We ran r²SCAN+rVV10 on the (10-11) surface of rhombohedral Al4Co3 (R-3m, rhombohedral) (10.2 Å film) and found that its magnetic moment is 0.18 Bohr magnetons per atom.
When N incorporated on the C sublattice (N_C) (site 3 of 5) in trigonal C5NbSi3Ta (P3m1, trigonal) (6.67% N) is calculated with PBEsol, the DOS near E_F (about ±0.4 eV) is 0.264 states/eV per atom.